r2SCAN+rVV10 gives the reaction Si-O + NH3 → Si-NH2 + H-O of one molecule with one Si-O bond in non-crystalline Hf2Si2O5N2 (at one 1.61 Å bond picked for a low transition state, with the attacked Si bonded to 3 O and 1 N, and the leaving O to 1 Si and 1 Hf at an angle of 166° to the bond) (remark: barely checked against measurements; a learned potential made the glass; other bonds change too; probably about 0.2 eV too low, to judge by coupled cluster on molecules; the search is unsure in glasses with a metal; the highest of 2 saddles; includes the molecule's move from another atom, where it may react more easily; the attacked bond doesn't fully break; a higher saddle may lie on the way) an activation barrier (from the molecule's lowest state beside the bond) of 1.21 eV.
r2SCAN meta-GGA gives Ga on Al sites at the Σ9 (221)[1-10] STGB in fcc Al (one Ga atom per 0.48 nm² of boundary, pulled along its normal at 0 K with the lateral lattice held, 80-site bicrystal 5.6 Å across at its narrowest with boundaries 14 Å apart, strain counted from the clean bicrystal's length, tension positive) a normal stress (at 0% strain) of 0.0 GPa, a normal stress (at 3% strain) of 3.3 GPa, a normal stress (at 6% strain) of 5.6 GPa, a normal stress (at 9% strain) of 7.5 GPa and a normal stress (at 12% strain) of 8.5 GPa.
optB86b-vdW gives a heterobilayer of HfSSe over SnS2, stacked AbC CaB, with atomic planes S, Hf, Se from the bottom up in the upper layer (sites lettered from the bottom, anions in capitals, strained to a common lattice) (remark: not checked against measurements; sensitive to the choice of valence shells) an energy relative to AbC AbC stacking of 78.04 meV per unit cell and an interlayer spacing between the facing atomic planes of 3.570 Å.
HISS gives a C atom occupying an O lattice site in o-hafnium(IV) oxide (space group Pca21, #29) (on the O site with 3 Hf neighbours at a mean 2.10 Å, net spin 1 μB at charge +1 and 0 μB at charge 0, in a metastable form at charge +1) (remark: this method missed its lab check) a transition level above valence band (+1/0) of 3.72 eV and a transition level below conduction band (+1/0) of 3.25 eV.
PBEsol on rescaled r2SCAN geometries predicts that an isolated [001] nanowire with a diameter of 0.82 nm, made of titanium monosilicide (space group Pnma, #62) (18 atoms per repeat, as Ti9Si9) has a lowest atomic magnetic moment (negative if opposed to the largest) of -0.08 μB and a net sum of the atomic magnetic moments (per 18-atom cell) of 0.33 μB.
HSE06 on r2SCAN geometries gives an In atom (neighbours O at 2.10, 2.13, 2.18, 2.23 and 2.39 Å; nearest metal In at 3.17 Å; 2.09 Å from the defect) at an O vacancy holding one H (charge 0; as H on metal; the missing O was bonded to 2 In and 1 Zn; nearest metals In at 1.9 Å, In at 2.1 Å, Zn at 2.1 Å, Ga at 3.3 Å and Zn at 3.4 Å) in a-InGaZnO4 model prepared by cooling at 3 K/ps (remark: a learned potential made the glass; it may ionize in a larger cell; this form is never the stable one in HSE06) a net s spin on the atom (in its PAW sphere) of 0.058 electrons, a net p spin on the atom (in its PAW sphere) of 0.025 electrons and a net d spin on the atom (in its PAW sphere) of 0.005 electrons.
r2SCAN molecular dynamics predicts that one impact of a neutral 25 eV Xe atom on clean Si(100)-p(2×2) (buckled dimers) + 10.2 Cl/nm² (incident along the normal, aimed at a point 0.1 Å from the highest Si atom, on a line that passes 1.85 Å from Cl 1.0 Å above the top and 0.10 Å from Si at the top, slab at 0 K) (remark: one trajectory, not a mean) has a kinetic energy of the atoms that stay (at the run's end, after 589 fs) of 6.86 eV, a gain in potential energy (at the run's end, after 589 fs) of 8.63 eV and an energy carried off by the damping that stands for the surrounding solid (at the run's end, after 589 fs) of 7.88 eV.
a mean-field microkinetic model on RPBE//rev-vdW-DF2 (worse than guessing on published processes) predicts that CpNiNO/Al(C2H5)3 thermal ALD of NiAl on Al-terminated NiAl(100) (doses: 10 Pa for 2 s then 100 Pa for 10 s, with 5 s purges) (remark: this model missed its lab check; growth from the precursor alone may be false; the precursor already loosens a ligand as it lands; the model has no sink for the precursor's carbon, so any that stays limits growth; saturation is unsure, as dense layers rebuild the surface; no growth of NiAl, with solid AlN favoured; that may be false, as this functional puts deposition too far uphill) has a net Al growth per cycle (100 °C) of 0.00 atoms/nm² and a net Ni growth per cycle (100 °C) of 0.00 atoms/nm².
LAK on r2SCAN geometries gives a Ga atom (bonded to 6 O; 2.61 Å from the defect) at interstitial H (charge -1; as a hydroxyl; nearest metals Ga at 2.5 Å, Ga at 2.6 Å, Ga at 2.9 Å, Ga at 3.2 Å and Ga at 3.2 Å) in amorphous Ga2O3 (a-Ga2O3) (remark: such values missed their lab check; a learned potential made the glass; it may ionize in a larger cell; metals trap two of the electrons) a quadrupole coupling C_Q of ⁷¹Ga of -10.4 MHz.
HSE06 hybrid DFT predicts that a pair made of a Mg atom occupying an In lattice site and a Mg atom occupying an In lattice site in bixbyite diindium trioxide (charge -1, spin 1/2, on the In site with 6 O at a mean 2.18 Å and the In site with 6 O at a mean 2.19 Å, about C1 symmetry, nucleus: In with 6 O at 2.14 to 2.24 Å, 4.69 Å from the atom with the most spin) (remark: this charge is never the stable one; the isotropic part lacks core polarization) has an isotropic ¹¹⁵In hyperfine coupling a of -36.3 MHz and an axial ¹¹⁵In hyperfine coupling b (A∥ = a + 2b) of 2.17 MHz.
TASK on r2SCAN+rVV10 geometries predicts that 2H-MoS2 (P63/mmc) with As on 2.08% of the S sites (7.7×10²⁰ cm⁻³) (bulk layered crystal, periodic array of neutral dopants, at the undoped r2SCAN+rVV10 lattice, no spin-orbit coupling) (remark: not checked against measurements) has an energy of the conduction valley at K relative to the valley between Γ and K (undoped host) of -0.072 eV and a change on doping in the energy of the conduction valley at K relative to the valley between Γ and K of 0.030 eV.
r2SCAN+rVV10//rev-vdW-DF2 predicts that the Si2H6* → SiH3SiH2* + H* step on Co/Si-terminated CoSi(100) carrying 2.6 preadsorbed acetylacetonate (acac) ligands per nm² (1.56 nm² cell, acac: acetylacetonate) (remark: not checked against measurements; the surface itself rearranges; the layer rearranges into a higher form than its reference, and a lower one may exist; it may split as it lands; the slab's lower magnetic state isn't used) has a reaction energy (each species adsorbed separately) of -0.61 eV.
LAK on r2SCAN geometries gives an O atom (bonded to 3 Ga; 3.67 Å from the defect) at interstitial H (charge +1; as a hydroxyl; nearest metals Ga at 2.4 Å, In at 2.6 Å, Ga at 2.7 Å, Ga at 2.9 Å and Ga at 3.0 Å) in In-Ga-O in the amorphous phase (In:Ga at. ratio 1:5) (remark: such values missed their lab check; a learned potential made the glass) a quadrupole coupling C_Q of ¹⁷O of 4.08 MHz.
r2SCAN meta-GGA predicts that an In atom (bonded to 4 O; 3.90 Å from the defect) at an O vacancy (charge 0; the missing O was bonded to 3 In; nearest metals In at 1.9 Å, In at 2.0 Å, In at 2.6 Å, Ga at 2.7 Å and Ga at 3.2 Å) in amorphous In-Ga-Zn oxide (In:Ga:Zn = 2:1:3) (remark: such values missed their lab check, which had only other elements; a learned potential made the glass) has a quadrupole coupling C_Q of ¹¹⁵In of -118 MHz and a field-gradient asymmetry η of 0.65.
r2SCAN meta-GGA predicts that an O atom (bonded to 4 In; 2.74 Å from the defect) at an O vacancy (charge 0; the missing O was bonded to 4 In; nearest metals In at 1.9 Å, In at 2.3 Å, In at 2.6 Å, In at 2.6 Å and In at 2.8 Å) in amorphous In-Ga-Zn oxide (In:Ga:Zn = 3:1:1) (remark: such values missed their lab check; a learned potential made the glass; it may ionize in a larger cell) has a quadrupole coupling C_Q of ¹⁷O of 3.32 MHz and a field-gradient asymmetry η of 0.43.
r2SCAN meta-GGA predicts that an O vacancy holding one H (charge -1; with two electrons trapped on metals) in a-InGaZnO (In:Ga:Zn = 2:3:1) (remark: not checked against measurements; a learned potential made the glass; without the cell's charged background, about 0.2 eV higher per unit of positive charge; with the core hole its sign may differ; some sites may ionize in a larger cell; some sites aren't minima in HSE06; some sites include a lasting rearrangement of the glass; most sites are probably less stable than at charge +1) has an initial-state O 1s binding-energy shift (averaged over the O within 4 Å of the defect, relative to the same atoms without it, mean over 30 sites) of -0.05 eV, an initial-state O 1s binding-energy shift (averaged over the O within 4 Å of the defect, relative to the same atoms without it, lowest of 30 sites) of -0.21 eV and an initial-state O 1s binding-energy shift (averaged over the O within 4 Å of the defect, relative to the same atoms without it, highest of 30 sites) of 0.12 eV.
r2SCAN meta-GGA predicts that an O atom (bonded to 2 In and 1 Ga; 3.84 Å from the defect) at an O vacancy holding one H (charge -1; as H on metal; the missing O was bonded to 4 In; nearest metals In at 2.0 Å, In at 2.4 Å, Zn at 2.6 Å, In at 2.8 Å and In at 2.8 Å) in a-InGaZnO (In:Ga:Zn = 10:1:1) (remark: such values missed their lab check; a learned potential made the glass; it may ionize in a larger cell; metals trap two of the electrons, and in HSE06 such forms are almost never as stable as charge +1; includes a lasting rearrangement of the glass) has a quadrupole coupling C_Q of ¹⁷O of 5.20 MHz and a field-gradient asymmetry η of 0.44.
PBEsol at r2SCAN's lattice predicts that a pair made of a Ga-on-As antisite defect and a S atom occupying an As lattice site in gallium monoarsenide (charge +1, Cs symmetry, atom: the defect's S, with 4 Ga as neighbours) (remark: the ground state's spin is unsure) has a single-atom (Einstein) wavenumber (stiffest axis, with all other atoms held, 64-site cell, one k-point) of 248 cm-1.
RPBE on rescaled r2SCAN geometries gives the V_Al–C complex in Mo3Al (space group Pm-3n, #223) (C next to 6 Mo, including the vacancy's formation, C taken from diamond, removed Al referred to the pure element) (remark: not checked against measurements) a solution energy (without zero-point energy) of 4.14 eV.
r2SCAN molecular dynamics gives one impact of a neutral 15 eV Ar atom on W(110) surface, bare before 14.2 O per nm² were added (incident along the normal, on a line that passes 1.43 Å from O 1.2 Å above the top and 1.75 Å from O 1.2 Å above the top, slab at 0 K) (remark: one trajectory, not a mean) a kinetic energy of the atoms that stay (at the run's end, after 304 fs) of 3.86 eV, a gain in potential energy (at the run's end, after 304 fs) of 3.70 eV and an energy carried off by the damping that stands for the surrounding solid (at the run's end, after 304 fs) of 1.27 eV.
r2SCAN on HSE06 geometries gives a pair made of a Si atom occupying an Al lattice site and a Si atom occupying an Al lattice site in alpha-aluminum(III) oxide (charge +1, spin 1/2, about C1 symmetry, nucleus: O with 3 Al at 1.80 to 1.91 Å, 2.3 Å from the atom with the most spin) (remark: this charge is never the stable one; in a test radical the isotropic part was over 25% off the all-electron value) an isotropic ¹⁷O hyperfine coupling a of -99.0 MHz and an axial ¹⁷O hyperfine coupling b (A∥ = a + 2b) of -11.5 MHz.
HISS gives Sn_Ga point defect close to the interface of amorphous Al2O3 on amorphous InGa3Zn2O8 (4.3 Å into the amorphous InGa3Zn2O8 from interface 1, at a site bonded to 4 O, Fermi level at the VBM of amorphous InGa3Zn2O8, against grey Sn and α-Ga) (remark: one site in one model; includes a wider rearrangement of the stack; not converged with the cell's size; a hybrid's energy for a metal is a doubtful reference; not checked against measurements) a formation energy (charge +1) of -2.79 eV.
RPBE//r2SCAN+rVV10 predicts that the reaction O-SiHCl2* + OH → O-SiCl2* + H2O (hydrogen abstraction by a radical; following O-H* + SiHCl3 → O-SiHCl2* + HCl; the grafted Si is bonded to one O of the surface) on α-cristobalite SiO2(101) surface with 4.9 single silanol groups/nm² (1.63 nm² cell) (remark: not checked against measurements) has a reaction energy (from the separated reactants to the separated products) of -1.36 eV, a reaction energy (from the separated reactants to the adsorbed products, before desorption) of -1.43 eV and a desorption energy of the gaseous product of 0.07 eV.
HSE06 ΔSCF on r2SCAN geometries predicts that a pair made of a Ge atom occupying a La lattice site and a Hf atom occupying a La lattice site in A-lanthanum sesquioxide (charge +2, atom: O with 1 Ge at 1.81 Å, 1 Hf at 2.17 Å and 2 La at 2.56 to 2.57 Å, 1.8 Å from the defect) (remark: such values missed their lab check) has a core-level O 1s binding-energy shift (relative to the same site in the perfect crystal) of 1.59 eV and a core-level O 1s binding-energy shift (relative to the mean over O's sites in the perfect crystal) of 1.72 eV.
r2SCAN+rVV10 predicts that the band of the symmetric B-F stretch of F bonded to B (one mode per cell) at the reacting site before the step F* + BF2* → BF3 (earlier: BF3 dissociates at its bond to F) on clean Ir(111) surface (1.0 nm² cell) (remark: such values missed their lab check in r2SCAN+rVV10) has a harmonic wavenumber of 1105 cm-1.
r2SCAN meta-GGA gives a missing arsenic atom near the interface of In0.5Ga0.5As coherently grown on InP(001) (0.8 Å into the In0.5Ga0.5As from interface 1, at a site bonded to 1 Ga + 3 In) (remark: one site in one model; one charge is only metastable; not converged with the cell's size; the same calculation in HSE06 missed its lab check) a transition level above valence band of In0.5Ga0.5As (-1/-2) of 0.83 eV and a transition level above valence band of In0.5Ga0.5As (-2/-3) of 0.96 eV.
transition-state theory on r2SCAN+rVV10 gives the etch step (*Ge)(*GeF)2GeF + H2O(g) → (*Ge)(*GeF)GeF(OH) + *GeHF (H2O breaking the Ge-Ge chain bond) on Ge(110):F (1 F per top Ge) (1.36 nm² cell) (remark: this method missed its lab check on barriers) a log10 of the rate of crossing the barrier in s⁻¹ (from the gas at 1 Torr, per free site, 25 °C) of -14.4, a log10 of the rate of crossing the barrier in s⁻¹ (from the gas at 1 Torr, per free site, 250 °C) of -7.6, a log10 of the rate of crossing the barrier in s⁻¹ (from the gas at 1 Torr, per free site, 600 °C) of -3.8, a log10 of the rate constant of crossing the barrier in s⁻¹ (from the adsorbed state, 25 °C) of -13.1, a log10 of the rate constant of crossing the barrier in s⁻¹ (from the adsorbed state, 250 °C) of -2.3 and a log10 of the rate constant of crossing the barrier in s⁻¹ (from the adsorbed state, 600 °C) of 3.5.
r2SCAN+rVV10 predicts that BCl3 on the clean SrO-terminated tetragonal SrTiO3(001) surface (coverage 0.83 per nm², intact) (remark: the real surface's reconstruction is left out) has a deformation energy of the surface of 1.03 eV, a deformation energy of the adsorbate of 2.85 eV, an interaction energy of the deformed adsorbate and surface of -8.07 eV, a nonlocal dispersion term of the adsorption energy of -0.31 eV, a zero-point energy change on adsorption of 0.02 eV and a highest harmonic wavenumber of the adsorbate of 1248 cm-1.
r2SCAN meta-GGA predicts that scandium trialuminide (space group Pm-3m, #221) (L12 structure, under a constant hydrostatic pressure of 8 GPa, in tension along [100], other stresses relaxed, stress and strain counted from the hydrostatic state) has a transverse strain (perpendicular to the load and to [010], at 1% tensile strain) of -0.2 %, a transverse strain (perpendicular to the load and to [010], at 2.5% tensile strain) of -0.4 %, a transverse strain (perpendicular to the load and to [010], at 5% tensile strain) of -0.8 %, a transverse strain (perpendicular to the load and to [010], at 7.5% tensile strain) of -1.2 %, a transverse strain (perpendicular to the load and to [010], at 10% tensile strain) of -1.6 % and a transverse strain (perpendicular to the load and to [010], at 12.5% tensile strain) of -2.0 %.
LDA on r2SCAN+rVV10 geometries gives ferroelectric orthorhombic (Pca2_1) Hf0.5Zr0.5O2(111) sandwiched between short-circuited Pt(111) electrodes (6 cation planes thick, ordered alloy, fcc Pt strained to fit the film, abrupt single-domain model, polarization counted from cubic fluorite, polarized from bottom to top, with one O vacancy just above cation plane 4 from the bottom (by its place in the cubic fluorite), on a site that is threefold in the bulk, one per 45 Å², neutral cell) (remark: not checked against measurements; an electrode reconstructed; includes a local reversal of the film's polarization; the defect may be spread over several sites; includes a change in the film far from the defect; includes a slide or shear of the stack; includes the electrode's rearranging) a vacancy formation energy (relative to O2 at 0 K, uncorrected) of 3.70 eV.
r2SCAN + a Boltzmann size-effect model predicts that Ni3Sn4 (space group C2/m, #12) ((001) top surface, current along [010], single crystal with fully diffuse surfaces) (remark: not checked against measurements; its bulk resistivity comes from a calculation that missed its lab check) has a thin-film resistivity at 295 K (5 nm thick) of 18.3 μΩ cm, a thin-film resistivity at 295 K (10 nm thick) of 13.8 μΩ cm and a thin-film resistivity at 295 K (20 nm thick) of 11.4 μΩ cm.
rev-vdW-DF2 gives an ordered monolayer of the phosphonic acid C12H27O3P (R-PO(OH)2 → RPO3H* + H*, R = dodecyl, H* on a surface anion) on bare rutile GeO2(110) (2.8 molecules per nm², 1 per cell) (remark: not checked against measurements; sensitive to the slab's thickness) a reaction energy per molecule (from the uncoated surface and the gas, negative if favourable) of -3.86 eV and a reaction energy per area (from the uncoated surface and the gas, negative if favourable) of -10.8 eV/nm².